DFT results

## Ge (space group Fd-3m), in uniaxial strain normal to (111), lateral lattice held
r2SCAN meta-GGA results
longitudinal stiffness coefficient in the linear elastic regime: 160 GPa

## Co1 Si2 (space group Fm-3m), fluorite-type structure, in uniaxial strain normal to (111), lateral lattice held
r2SCAN meta-GGA results
longitudinal stiffness coefficient in the linear elastic regime: 336 GPa

## Al1 Ni1 (space group Pm-3m), in uniaxial strain normal to (100), lateral lattice held
r2SCAN meta-GGA results
longitudinal stiffness coefficient in the linear elastic regime: 234 GPa

## Si (space group Fd-3m), in uniaxial strain normal to (100), lateral lattice held
r2SCAN meta-GGA results
longitudinal stiffness coefficient in the linear elastic regime: 169 GPa

## Hf1 O2 (space group P21/c), baddeleyite structure, axes a < b < c, β = 100°, in uniaxial strain normal to (001), lateral lattice held
r2SCAN meta-GGA results
longitudinal stiffness coefficient in the linear elastic regime: 282 GPa

## Al1 N1 (space group P63mc), wurtzite structure, in uniaxial strain normal to (0001), lateral lattice held
r2SCAN meta-GGA results
longitudinal stiffness coefficient in the linear elastic regime: 386 GPa

## Rh (space group Fm-3m), in uniaxial strain normal to (100), lateral lattice held
r2SCAN meta-GGA results
longitudinal stiffness coefficient in the linear elastic regime: 450 GPa